We ran r²SCAN on YFe4Si2 (Pnnm) and found that its DOS at the Fermi level is 0.42 per eV per atom. When Ti6V2Mo (P-1) is calculated with r²SCAN, the DOS at the Fermi level is 1.08 per eV per atom. When EuGa2 (P6/mmm) is calculated with r²SCAN, the DOS at the Fermi level is 0.95 per eV per atom. We ran r²SCAN on LaCeOs₂P₂O₂ (No. 99) and found that its DOS at the Fermi level is 0.54 per eV per atom. When CaPtSn₄ (No. 11) is calculated with r²SCAN, the DOS at the Fermi level is 0.37 per eV per atom. We ran r²SCAN on NdCo3Ga2 (P6/mmm) and found that its DOS at the Fermi level is 0.62 per eV per atom. We ran r²SCAN on Mg7Ga2Al2 (P-1) and found that its DOS at the Fermi level is 0.34 per eV per atom. We ran r²SCAN on Au5Sb3 (P4/mmm) and found that its DOS at the Fermi level is 0.35 per eV per atom. When V₆Mo₅Co (No. 71) is calculated with r²SCAN, the DOS at the Fermi level is 0.60 per eV per atom. We ran r2SCAN+rVV10 on CaLa₄Te₅ (No. 87) and found that its DOS at the Fermi level is 0.55 per eV per atom. We ran r²SCAN on Zr3PdZn2 (P4/mmm) and found that its DOS at the Fermi level is 0.64 per eV per atom. When MgPd₄In (No. 65) is calculated with r²SCAN, the DOS at the Fermi level is 0.34 per eV per atom. We ran r²SCAN on Sc2CrRe3 (R-3m) and found that its DOS at the Fermi level is 0.48 per eV per atom. We ran r²SCAN on Ti₅Nb₂ (No. 15) and found that its DOS at the Fermi level is 0.98 per eV per atom. When AuGa₄Se₇ (No. 31) is calculated with r2SCAN+rVV10, the DOS at the Fermi level is 0.37 per eV per atom. We ran r²SCAN on Pd₂CuZn (No. 123) and found that its DOS at the Fermi level is 0.18 per eV per atom. When VNiP (No. 62) is calculated with r²SCAN, the DOS at the Fermi level is 0.50 per eV per atom. When Ba₅Si₂Te (No. 140) is calculated with r²SCAN, the DOS at the Fermi level is 0.64 per eV per atom. When Heusler Cu₂ZrIn is calculated with r²SCAN, the DOS at the Fermi level is 0.32 per eV per atom. When SrCa₂Pd₇Pt₂ (No. 166) is calculated with r²SCAN, the DOS at the Fermi level is 0.85 per eV per atom. We ran r²SCAN on Sr2In3Al (Cm) and found that its DOS at the Fermi level is 0.26 per eV per atom. When La₂MgNi₂ (No. 127) is calculated with r²SCAN, the DOS at the Fermi level is 0.71 per eV per atom. When LaCoC₂ (No. 38) is calculated with r²SCAN, the DOS at the Fermi level is 0.30 per eV per atom. When skutterudite EuRu₄Sb₁₂ is calculated with r²SCAN, the DOS at the Fermi level is 0.57 per eV per atom. We ran r²SCAN on Ti₃Ni₂RhGa₃ (No. 189) and found that its DOS at the Fermi level is 0.45 per eV per atom. We ran r²SCAN on Ni₁₂ZnAs₃ (No. 123) and found that its DOS at the Fermi level is 0.64 per eV per atom. We ran r²SCAN on Y₈P₃S₄ (No. 12) and found that its DOS at the Fermi level is 0.36 per eV per atom. When ordered NiGa₀.₇₅Al₀.₂₅ (No. 146) is calculated with r²SCAN, the DOS at the Fermi level is 0.32 per eV per atom. We ran r2SCAN+rVV10 on palladium ditelluride (PdTe₂) (No. 58) and found that its DOS at the Fermi level is 0.48 per eV per atom. We ran r²SCAN on Ba₃Y₂TcO₉ (No. 164) and found that its DOS at the Fermi level is 0.15 per eV per atom. When MnIn₂SbSe₆ (No. 15) is calculated with r2SCAN+rVV10, the DOS at the Fermi level is 0.30 per eV per atom. When La₄AlSi₃ (No. 25) is calculated with r²SCAN, the DOS at the Fermi level is 0.55 per eV per atom.